Computed values

- Hf1 Mo1 N3 Nb1 [#149]: DFT (PBEsol) density of states within about 0.4 eV of the Fermi level 0.237 states/eV per atom, shear modulus (Hill average) 205.3 GPa, Young's modulus (Hill average) 507.5 GPa, elastic constant C11 503.8 GPa, elastic constant C12 221.1 GPa, elastic constant C13 172.7 GPa
- Cu1 Ga2 Ti2 Zr1 [#139]: DFT (r2SCAN) density of states within about 0.4 eV of the Fermi level 0.754 states/eV per atom